Simulation summary

PBEsol on rescaled r2SCAN geometries predicts that the S-S pair (S on Cu's site) in Cu in Fm-3m (108-site supercell) (remark: not checked against measurements; the two sharing one site, which wasn't tried, may be lower; the interaction reaches far, so further shells and periodic images may matter; only an order of magnitude, with no vibrational entropy) has a log10 of the equilibrium pairing constant (the pairs' concentration over the product of the lone atoms', all per host atom, in dilute solution at 100 °C) of 4.8 and a log10 of the equilibrium pairing constant (the pairs' concentration over the product of the lone atoms', all per host atom, in dilute solution at 400 °C) of 3.0.

RPBE on rescaled r2SCAN geometries gives the Mg_Al + O_i defect complex in cubic aluminum in Fm-3m (108-site supercell) (remark: not checked against measurements; takes r2SCAN's k-mesh correction, which is too large for this functional; only an order of magnitude, with no vibrational entropy) a log10 of the equilibrium pairing constant (the pairs' concentration over the product of the lone atoms', all per host atom, in dilute solution at 100 °C) of 3.5 and a log10 of the equilibrium pairing constant (the pairs' concentration over the product of the lone atoms', all per host atom, in dilute solution at 400 °C) of 2.3.